DFT results

La6ZnGa (space group I4/mmm) by r²SCAN -> field gradient Vzz (Zn) -2.64 ×10²¹ V/m², field gradient's asymmetry (Zn) 0.00, quadrupole coupling size (Zn) 7.79 MHz, highest NQR line (Zn) 2.34 MHz
cesium mercury nickel bromide Cs2Hg2NiBr8 (space group C2/m, #12) by r2SCAN+U+rVV10 -> electrons per atom (filled shells, Br 4p) 5.6, band centre from the valence band top (filled shells, Br 4p) -1.72 eV
auric iodide (AuI3) (space group P-1, #2), 197Au Mössbauer spectrum by r2SCAN+rVV10 -> quadrupole splitting (Au) -0.53 mm/s, field gradient Vzz (Au) -4.69 ×10²¹ V/m², field gradient's asymmetry (Au) 0.65
MgMnP2O7 (space group C2, #5) by r2SCAN+U -> vibrational entropy (50 K) 10 J/(mol K)
Cu3GeO4 (space group Pmn2_1, #31) by HSE -> sizes of the largest moments within atomic spheres (Cu) 0.59 μB
praseodymium cobalt iridium oxide PrCoIrO6 (space group P312, #149) by r2SCAN+U -> net moment without 4f moments 0.00 μB per formula unit
Cu-Ag-Au compound CuAg4Au4 (space group I4/mmm, #139) by r²SCAN -> field gradient Vzz (Au) 3.91 ×10²¹ V/m², field gradient's asymmetry (Au) 0.07, quadrupole coupling size (Au) 51.7 MHz, highest NQR line (Au) 25.9 MHz
Y-Nb-Pd-Sn compound YNbPd2Sn2 (space group Pmn2_1, #31), p-type transport by r2SCAN with spin–orbit coupling (remark: The undoped crystal's own electrons and holes change the coefficient by 10 μV/K or more up to 10¹⁹ per cm³ at 600 K and up to 10²⁰ at 900 K, and the second set's often at heavier doping and lower temperature too. Those values, of which some even have their sign reversed, hang on the gap, and on giving electrons and holes the same relaxation time. HSE06 gives these bands a gap of 0.54 eV) -> Seebeck coefficient at 900 K (doping 1e+18 per cm³) -59 μV/K, Seebeck coefficient at 900 K (doping 1e+19 per cm³) 19 μV/K
WC(10-10) [P-6m2]/NiS(11-20) [R3m] stack by r2SCAN+rVV10 -> work of separation 2.44 J/m², shortest distance across 1.77 Å, contact potential 0.07 eV
PNF2 (space group Cmc2_1, #36), Cu interstitial, in the growth that favours it most by r2SCAN+rVV10 with HSE06 band edges -> formation energy with Fermi level at valence band top (charge +2) -0.64 eV, formation energy with Fermi level at valence band top (charge +1) -0.76 eV
thallium manganese plutonium bromide TlMnPuBr6 (space group P-31c, #163) by r2SCAN+U+rVV10 -> net magnetic moment 0.00 μB per atom
La-Ir-Pt compound La7IrPt4 (space group Cm, #8) by r²SCAN -> field gradient Vzz (Ir) -2.19 ×10²¹ V/m², field gradient's asymmetry (Ir) 0.39, quadrupole coupling size (Ir) 43.2 MHz, highest NQR line (Ir) 22.1 MHz
scandium indium oxide ScInO3 (space group R-3, #148), Sc self-interstitial by r2SCAN with HSE06 band edges (remark: further charges may be stable) -> transition level above valence band (+2/+1) 3.99 eV, transition level below conduction band (+2/+1) 0.89 eV
La8IrIn2 (space group C2/m), 193Ir Mössbauer spectrum by r²SCAN -> quadrupole splitting (Ir) 5.01 mm/s, field gradient Vzz (Ir) 30.1 ×10²¹ V/m², field gradient's asymmetry (Ir) 0.70
Bi2Te3(0001) [R-3m] with a BP(110) [F-43m] overlayer by r2SCAN+rVV10 with HSE06 band edges -> valence offset (film less substrate) -0.25 eV, conduction offset (film less substrate) 1.62 eV
scheelite lutetium orthoniobate (space group I4_1/a, #88), vacant Lu site by r2SCAN with HSE06 band edges (remark: further charges may be stable) -> unpaired electrons (charge +1) 0.00, unpaired electrons (charge 0) 1
Mn-Ir-Ga compound MnIr5Ga4 (space group P4/mmm, #123) by r2SCAN with spin–orbit coupling -> magnetic anisotropy constant 0.52 MJ/m³, magnetic anisotropy energy 0.45 meV per magnetic atom
Pb2NbO2(SeO3)2Cl (space group P2_1, #4), Cl-on-O antisite defect, site 2a at 0.33 0.51 0.76, in the growth that favours it most by r2SCAN with HSE06 band edges -> formation energy with Fermi level at valence band top (charge +1) -0.98 eV
Bi2Te3 monolayer on a NiSi2(111) electrode by r2SCAN+rVV10 with HSE06 band edges (remark: this method failed a lab check: a barrier's change between two contacts, against spectra) -> electron barrier -0.812 eV, hole barrier 1.25 eV
potassium lithium oxide KLiO (space group Cmce, #64), p-type transport by HSE06 with spin–orbit coupling -> Seebeck coefficient at 300 K (doping 1e+18 per cm³) 813 μV/K, Seebeck coefficient at 300 K (doping 1e+19 per cm³) 614 μV/K, Seebeck coefficient at 300 K (doping 1e+20 per cm³) 416 μV/K, Seebeck coefficient at 300 K (doping 1e+21 per cm³) 217 μV/K
ScMn6Si6 (space group P6/mmm) by r2SCAN with spin–orbit coupling -> magnetic anisotropy constant 0.28 MJ/m³, magnetic anisotropy energy 0.049 meV per magnetic atom
barium titanium oxide Ba4Ti11O26 (space group P1, #1), neutral vacant Ti site, site 1a at 0.12 0.87 0.32, Ti-rich by r²SCAN -> unrelaxed formation energy 16.20 eV, change of net moment 2 μB
potassium sodium iridium chloride KNa2IrCl6 (space group R3, #146) by r2SCAN+rVV10 -> quadrupole coupling size (Ir) 8.94 MHz, highest NQR line (Ir) 4.47 MHz
nickel(II) bis(hydrogencyanamide) (NiC2N4H2) (space group Pnnm, #58), at 300 K by r²SCAN -> median free path (heat carriers) 25 nm, median lifetime (heat carriers) 6.5 ps
ordered BiSbTe1.5Se1.5 (space group R3m, #160), p-type transport by r2SCAN with spin–orbit coupling (remark: The undoped crystal's own electrons and holes change the coefficient by 10 μV/K or more up to 10¹⁹ per cm³ at 300 K, up to 10²⁰ at 600 K and up to 10²⁰ at 900 K, and the second set's often at heavier doping and lower temperature too. Those values hang on the gap, and on giving electrons and holes the same relaxation time. r2SCAN usually makes a gap too narrow. HSE06 gives these bands a gap of 0.06 eV) -> Seebeck coefficient at 900 K (doping 1e+18 per cm³) 36 μV/K, Seebeck coefficient at 900 K (doping 1e+19 per cm³) 56 μV/K
CaMg2(PO4)2 (space group P-3, #147), at 300 K by r²SCAN -> frequency below which heat is carried in 100 nm grains (50%) 93 cm-1, frequency below which heat is carried in 100 nm grains (90%) 248 cm-1
Zr-Au-Al compound ZrAuAl2 (space group Cmcm, #63) by r²SCAN -> quadrupole coupling size (Au) 277 MHz, highest NQR line (Au) 151 MHz
strontium orthogermanate (Sr2GeO4) (space group Ama2, #40) by r²SCAN -> rms displacement along one axis at 298 K (Sr) 0.109 Å, rms displacement along one axis at 298 K (Ge) 0.080 Å, rms displacement along one axis at 298 K (O) 0.113 Å
scandium cobalt nickel carbide Sc2CoNiC (space group P4/mmm, #123) by r²SCAN -> Curie Weiss temperature 376 K
Ir-V-Ga compound Ir2VGa (space group I4/mmm, #139) by r²SCAN -> field gradient Vzz (Ir) 11.4 ×10²¹ V/m², field gradient's asymmetry (Ir) 0.05, quadrupole coupling size (Ir) 226 MHz, highest NQR line (Ir) 113 MHz
VAlO3 (space group C2/c), random alloy by r2SCAN+U -> net spin moment 0.00 μB/atom, volume above Vegard's law 0.6 %
Nb-Mo-Ir compound Nb14MoIr (space group P4/mmm, #123) by r²SCAN -> field gradient Vzz (Ir) 0.37 ×10²¹ V/m², field gradient's asymmetry (Ir) 0.00, quadrupole coupling size (Ir) 7.23 MHz, highest NQR line (Ir) 3.62 MHz